Calculations on Y3Ge3Si2 (P-62m) with r²SCAN yield a principal EFG component Vzz at the Y site of 2.37 ×10²¹ V/m², an Y quadrupolar asymmetry parameter ηQ of 0.68, a principal EFG component Vzz at the Ge site of -10.1 ×10²¹ V/m², a Ge quadrupolar asymmetry parameter ηQ of 0.15, an absolute value of the nuclear quadrupole coupling constant of germanium of 48.1 MHz and a frequency of the uppermost Ge NQR line of 8.00 MHz.
With r²SCAN, we obtain for CaCu5-type YFe5 (P6/mmm) a principal EFG component Vzz at the Y site of 7.62 ×10²¹ V/m² and an Y quadrupolar asymmetry parameter ηQ of 0.00.